Computed values

[r²SCAN] Sc3SeO2 (#71): density of states within about 0.2 eV of the Fermi level = 0.581 states/eV per atom
[optB88-vdW] LaNiO3 (#74), +1.5% shear strain between [010] and [001]: density of states within about 0.2 eV of the Fermi level = 0.312 states/eV per atom
[TM] Sc3Ni2Zn (P4/mmm): density of states within about 0.2 eV of the Fermi level = 0.653 states/eV per atom
[vdW-DF-cx] SrScSb (#129): density of states within about 0.2 eV of the Fermi level = 1.266 states/eV per atom
[LDA] Zr2TiNb6 (#69): density of states within about 0.2 eV of the Fermi level = 1.585 states/eV per atom
[HSE06+D3(BJ)] Ta2Se (#129): density of states within about 0.2 eV of the Fermi level = 0.356 states/eV per atom
[WC] LaRu2P2 (#139): density of states within about 0.2 eV of the Fermi level = 0.560 states/eV per atom
[PBEsol] Bi2AsN (#123), on the lattice of Y2AsN: density of states within about 0.2 eV of the Fermi level = 0.256 states/eV per atom, mean Fermi velocity = 6.302 10⁵ m/s
[HSE06] Fe9Ge (C2/m), at 20 GPa: density of states within about 0.2 eV of the Fermi level = 0.358 states/eV per atom, spin polarisation near the Fermi level = -40.77 %, largest spin moment on one atom = 2.891 μB
[LDA] Pt5GaP (#123), -1.5% uniaxial strain along [110]: density of states within about 0.2 eV of the Fermi level = 0.178 states/eV per atom
[PBEsol] GaIn2As2Sb (P3m1): density of states within about 0.2 eV of the Fermi level = 0.080 states/eV per atom
[HSE06] LaCoNiAs2 (#119), -3% uniaxial strain along [001]: density of states within about 0.2 eV of the Fermi level = 0.371 states/eV per atom, spin polarisation near the Fermi level = 0.45 %, largest spin moment on one atom = 1.855 μB
[r²SCAN] CeCoGe3 (#107), +1% uniaxial strain along [100], other dimensions held: density of states within about 0.2 eV of the Fermi level = 0.999 states/eV per atom, energy relative to the unstrained cell = 1.097 meV/atom, uniaxial stress, positive in tension = 1.891 GPa
[r²SCAN] Ni2AuCu3 (#123): density of states within about 0.2 eV of the Fermi level = 0.653 states/eV per atom
[r2SCAN+D4] ZnTlAsSe (#160): density of states within about 0.2 eV of the Fermi level = 0.024 states/eV per atom
[SOGGA] SrLaAu2P2 (#164): density of states within about 0.2 eV of the Fermi level = 0.367 states/eV per atom